Simulation summary

PdZnO₃ in R3̄, for T = 600 K
functional: r²SCAN
single-grain lattice thermal conductivity κ_l (a axis, 100 nm grain): 4.3 W m-1 K-1
lattice contribution to the thermal conductivity along b within one grain of size 100 nm: 4.3 W m-1 K-1
phonon thermal conductivity in the c direction inside one 100 nm grain: 2.6 W m-1 K-1

PtK₂S₂ in Immm, for T = 600 K
functional: r²SCAN
single-grain lattice thermal conductivity κ_l (a axis, 100 nm grain): 3.2 W m-1 K-1
lattice contribution to the thermal conductivity along b within one grain of size 100 nm: 0.69 W m-1 K-1
phonon thermal conductivity in the c direction inside one 100 nm grain: 0.72 W m-1 K-1